Computed values

| Compound | Symmetry | Theory | Theoretical VBM–CBM gap [eV] |
|---|---|---|---|
| V2Fe4Ni3Pt3 | I4/mmm | PBEsol+DMFT | 0.00 |